First-principles data

According to r2SCAN ΔSCF on r2SCAN+rVV10 geometries, a surface Zn atom (bonded to 4 O; 1.3 Å below the adsorbate-free surface's top heavy atom; Zn-O 1.98 to 2.10 Å) beside the adsorbed product of the step OH* + AcOH → OAc* + H2O on (0001) face of wurtzite-structure ZnO after hydroxylation, carrying 5.6 OH bridges per nm² (surface coverage 0.92 nm⁻²) (remark: the slab has an unscreened polarization field; the slab's own field lowers the top's lines by roughly 0.2 eV against the substrate's; the product may have lower forms) has a core-level Zn 2p3/2 binding-energy shift (relative to the substrate's own line) of 0.75 eV and an initial-state part of the Zn 2p3/2 shift (relative to the substrate's own line) of 0.53 eV.